Computed values

Crystal	Symmetry	System	Functional	Remark	Result
KWSbO6(001)	Ima2, orthorhombic	-	r²SCAN	may be polar	surface energy 1.10 J/m2
SiAsSe3	R-3, rhombohedral	-	r2SCAN+rVV10	-	bulk modulus 18 GPa
MgZn2-type ScTc2	-	face: (1 0 0), rich: Tc	r²SCAN	-	surface energy of the lowest termination of (100) at the Tc-rich limit 2.01 J/m²
LaSb3Te6	P2_1/m, monoclinic	-	AMSET (on r2SCAN's bands)	-	mobility of electrons in the cell 61.1 cm²/(V s); mobility of holes in the cell 18.4 cm²/(V s)